Calculated properties

compound  system  functional  remark  intrinsic-atomic-orbital (IAO) charge of C (ground state) [e]
nitrided SiO2/4H-SiC (polar faces)  C atom (bonded to 1 H at 1.09 Å and 3 Si at 1.87 to 1.88 Å; bonded to the added H; 3.4 Å into the 4H-SiC from the interface at the C face (000-1) of 4H-SiC) at interstitial H (charge +1; 2.3 Å into the 4H-SiC from the interface at the C face (000-1) of 4H-SiC) in a stack  HSE06  one small model of the interface  -0.95